Formula, Symmetry, Method, Remark, net magnetic moment μ [μB per atom]
Ti2TaCN2, "Immm, No. 71", r2SCAN, -, 0.00
Sr6Ge, "P-31m, No. 162", r2SCAN, the magnetic order is undecided, 0.29
ScW2Ge, P-1, r2SCAN, -, 0.00
SrInAlO4, "Pnma, No. 62", r2SCAN+rVV10, -, 0.00
germanium (Ge), "P21, No. 4", r2SCAN, -, 0.00
Cu2HfO3, P63cm, r2SCAN, -, 0.00
CaVO3F, "Pnma, No. 62", r2SCAN, -, 0.00
NdYSc2O6, Ibca, r2SCAN, 4f moments left out, 0.00
Ag2ScRuO5, "P21/c, No. 14", r2SCAN, -, 0.00
Ni2CrSe3, "Pmmn, No. 59", r2SCAN+rVV10, -, 0.00
YMo, "P4/nmm, No. 129", r2SCAN, -, 0.00
Mg3B2N4, "Pnna, No. 52", r2SCAN, -, 0.00
LiBaLaTeO6, "R3, No. 146", r2SCAN+rVV10, -, 0.00
Bi2Mn2O7, Fd-3m, r2SCAN+U, -, 0.00
La7Ti4OsO21, "P3c1, No. 158", r2SCAN+U, -, 0.00
Sc3CoPd4SbTe3, "R3m, No. 160", r2SCAN, the magnetic order is undecided, 0.16
Al2Mo4O9, C2/m, r2SCAN+U, -, 0.00
Zr2PtIn2, "I41/amd, No. 141", r2SCAN, -, 0.00
FeWCl6, Cm, r2SCAN+U+rVV10, the magnetic order is undecided, 0.00
LaSc3O6, "Ia-3, No. 206", r2SCAN, -, 0.00
TiNb, "P-3c1, No. 165", r2SCAN, -, 0.00
Hf2ZrTaFe8, "P3m1, No. 156", r2SCAN, -, 1.27
NiCoIr2O6, "Pmn21, No. 31", r2SCAN+U, -, 0.03
Ti3Ni4P4, "Pm, No. 6", r2SCAN, -, 0.00
La2VTe4, "P21/m, No. 11", r2SCAN+rVV10, the magnetic order is undecided, 0.00
V2CuSn, "P4mm, No. 99", r2SCAN, -, 0.00
copper(II) phosphate (Cu3(PO4)2), "P21/c, No. 14", r2SCAN, -, 0.00
BiCuO3, "R3c, No. 161", r2SCAN+U, -, 0.00
CaNiScO4, "P2/c, No. 13", HSE06, the magnetic order is undecided, 0.00
BiCu2InTe4, "C2/m, No. 12", r2SCAN+rVV10, -, 0.00
SiSeBr2, "Pna21, No. 33", r2SCAN, -, 0.00
Li4MnSi2O7, "Cc, No. 9", HSE06, -, 0.36